Calculated properties

GaAl2N3(010) surface (space group Cc), 9.4 Å film by r2SCAN → electron affinity 3.10 eV
Mg2Pb3Se3TeS (space group Imm2) by r2SCAN → volume 26.8 Å³/atom
Y8GaP3Se4 (space group R-3m) by r2SCAN → lattice constant a 8.115 Å, lattice constant c 20.12 Å
Hf3ZrAu4In2 (space group Amm2) by r2SCAN → bulk modulus 143 GPa
Au3Ag8, (100)-oriented film, about 9 Å thick ({510} on the underlying cubic axes) by OFR2 → work function 4.23 eV
ZrTeSe4 (space group C2/m), neutral Zr vacancy, 36-atom cell, from the pure elements by r2SCAN+rVV10 (remark: doubtful: it includes the strain energy of another functional's geometry) → formation energy 6.82 eV
Pd12Sn3Bi (space group P4/mmm), neutral Pd vacancy (site 1 of 5), 32-atom cell, from the pure elements by r2SCAN → formation energy 1.33 eV
Ti2Pt2In, (100)-oriented film, about 7 Å thick (on the ordered crystal's own axes), with Cu for the outermost Pt by HSEsol → net magnetic moment 0.24 μB/atom
MnFe3Ni (space group I4mm), (100) surface, 9.7 Å film by r2SCAN → net magnetic moment 2.64 μB/atom
Mg2CdZn3Te6 (space group P1), In substituting for Mg (site 2 of 2), 1 in 4 by PBEsol+D3(BJ) (remark: doubtful) → net spin moment of the cell 0.055 μB, largest spin moment on one atom 0.008 μB
CsAuSe3(001) surface (space group C2/c), 3.5 Å film by HSE06 → electron affinity 2.59 eV
SrMg2Ir4Si4 (space group I-42m), neutral Mg vacancy, 33-atom cell, from the pure elements by PBEsol → formation energy 2.14 eV